Simulation summary

- rhombohedral CdNiF$_{6}$ in R$\bar{3}$, #148: r²SCAN+U ΔE$_{f}$ -1.93 eV/atom
- triclinic Li$_{5}$Cu$_{3}$O$_{6}$ in P1, #1: HSE06 calculated band gap E$_{g}$ 1.81 eV
- monoclinic Na$_{3}$CrPu$_{2}$Se$_{6}$ in C2/m, #12: r2SCAN magnitude of m$_{s}$(Cr) with SOC 3.13 Bohr magnetons, magnitude of m$_{s}$(Pu) with SOC 4.63 Bohr magnetons, net spin magnetic moment including spin–orbit interaction 12.72 μB per formula unit
- Ti6BAs2 in P-62m: r2SCAN plasma energy 1.99 eV, rms electron group velocity at E$_{F}$ 2.49 ×10⁵ m/s, ρ$_{0}$ × λ 33.1 ×10⁻¹⁶ Ω m², lowest Drude plasma frequency 1.24 eV, ω$_{p}$,max 2.96 eV, resistivity scaling figure of merit ρλ for the best axis 15.5 ×10⁻¹⁶ Ω m²
- 6R-CaGe2 in R-3m: r2SCAN main component V$_{zz}$ of the EFG tensor at Ca -0.08 ×10²¹ V/m², η$_{Q}$(Ca) 0.00, abs(C$_{Q}$) for Ca 0.079 MHz, Ca NQR frequency ν$_{NQR}$ (highest line) 0.017 MHz
- tetragonal Ca$_{2}$MnNi$_{4}$Ge$_{3}$ in P$\bar{4}$m2, #115: r2SCAN shear modulus of elasticity 40.3 GPa, E-modulus 107 GPa, Poisson coefficient 0.33, density 6.05 g/cc, B 104 GPa, universal anisotropy 0.40
- Ag2Au3Zn4 in C2/m: r2SCAN (remark: metallic, and in good metals electrons carry most of the heat) Pugh's ductility index (B/G) 5.15, longitudinal wave speed c$_{L}$ 3.50 km/s, transverse sound velocity 1.37 km/s, average speed of sound 1.56 km/s, Debye characteristic temperature 185 K, minimum lattice thermal conductivity 0.55 W/(m K)
- Mn9Co7 in Pm-3m: r2SCAN ΔE$_{f}$ -0.15 eV/atom